crystal; symmetry; method; remark; energy of mixing from Nb3Pd and Hf3Pd in the Cmmm structure [meV/atom]
Hf3Nb3Pd2; Immm; r²SCAN+SOC; doubtful: the cell and its end members may not have kept one structure; 45.58